Calculated properties

crystal	case	theory	remark	result
reaction of Rh(CH<sub>2</sub>CHCH<sub>2</sub>)(CO)<sub>2</sub> with HCl to form RhCl(CO)<sub>2</sub> and CH<sub>3</sub>CHCH<sub>2</sub> in the gas phase	-	ωB97M-V//ωB97X-D3(BJ)	this method missed its lab check on transition metals' reaction enthalpies	ΔH<sub>r</sub>(T = 298 K) 28.7 kJ/mol; Gibbs free energy of the products relative to the reactants at 100 °C and 1 bar 11.4 kJ/mol; Gibbs free energy of the products relative to the reactants at 200 °C and 1 bar 6.8 kJ/mol; Gibbs free energy of the products relative to the reactants at 300 °C and 1 bar 2.4 kJ/mol; Gibbs free energy of the products relative to the reactants at 400 °C and 1 bar -1.8 kJ/mol
gas-phase reaction Pd(hfac)2 + H2O → Pd(OH)(hfac) + Hhfac	hfac: hexafluoroacetylacetonato	r2SCAN-D4//PBE0-D3(BJ)	not checked against measurements	298 K reaction enthalpy 192.9 kJ/mol
gas-phase reaction SiF3(NHiPr) → SiF3(NH2) + propene	-	PBE0-D3(BJ)	not checked against measurements	298 K reaction enthalpy 77.7 kJ/mol; reaction entropy ΔS<sub>r</sub> (298 K, 1 bar) 176 J/(mol K)
gas-phase reaction WCl5 + Si(OCH3)(OSiH3)3 → W(CH3O)Cl4 + SiCl(OSiH3)3	second reactant: a molecular model of a methoxy group; surface modeled: silica	r2SCAN-D4//ωB97X-D3(BJ)	not checked against measurements; strong spin-orbit coupling is left out	ΔH<sub>r</sub>(T = 298 K) -23.9 kJ/mol
the gas-phase ligand exchange AlF3 + AlCl3 → AlClF2 + AlCl2F	-	PBE0-D3(BJ)//ωB97X-D3(BJ)	not checked against measurements	ΔH<sub>r</sub>(T = 298 K) -0.2 kJ/mol
the gas-phase abstraction Cu(acac)2 + H → Cu(CH3C(O)CHC(CH2)O)(acac) + H2	acac: acetylacetonate	PBE0-D3(BJ)//ωB97X-D3(BJ)	the same calculation in ωB97M-V missed its lab check on transition metals' reaction enthalpies	ΔH<sub>r</sub>(T = 298 K) -34.9 kJ/mol
gas-phase reaction CH2CHNCH2 → CH2CH + CH2N	-	rev-vdW-DF2//PBE0-D3(BJ)	not checked against measurements	ΔH<sub>r</sub>(T = 298 K) 369.0 kJ/mol
the gas-phase reaction Rh(acnac)3 + NH3 → Rh(NH2)(acnac)2 + Hacnac	acnac: 4-methylamino-3-penten-2-onato	ωB97M(2)//PBE0-D3(BJ)	not checked against measurements	298 K reaction enthalpy 169.2 kJ/mol
gas-phase addition of BCl<sub>3</sub> to MoO<sub>2</sub>Cl<sub>2</sub> to form MoO(BCl<sub>2</sub>O)Cl<sub>3</sub>	-	PBE0-D3(BJ)//ωB97X-D3(BJ)	not checked against measurements	ΔH<sub>r</sub>(T = 298 K) -47.0 kJ/mol
IrH(CO)<sub>4</sub> + CH<sub>3</sub> → Ir(CO)<sub>4</sub> + CH<sub>4</sub> (abstraction, gas phase)	-	ωB97M-V//ωB97X-D3(BJ)	this method missed its lab check on transition metals' reaction enthalpies; strong spin-orbit coupling is left out	ΔH<sub>r</sub>(T = 298 K) -126.1 kJ/mol; Gibbs free energy of the products relative to the reactants at 100 °C and 1 bar -122.3 kJ/mol; Gibbs free energy of the products relative to the reactants at 200 °C and 1 bar -120.9 kJ/mol; Gibbs free energy of the products relative to the reactants at 300 °C and 1 bar -119.2 kJ/mol; Gibbs free energy of the products relative to the reactants at 400 °C and 1 bar -117.4 kJ/mol
gas-phase reaction Al(N(CH3)2)2(hfac) → Al(N(CH3)2)(hfac) + N(CH3)2	hfac: hexafluoroacetylacetonate	PBE0-D3(BJ)	not checked against measurements	ΔH<sub>r</sub>(T = 298 K) 275.0 kJ/mol; reaction entropy ΔS at T = 298 K and p = 1 bar 184 J/(mol K)
gas-phase reaction ZnI2 → Zn + I2	-	ωB97M-V//PBE0-D3(BJ)	not checked against measurements	ΔH<sub>r</sub>(T = 298 K) 268.7 kJ/mol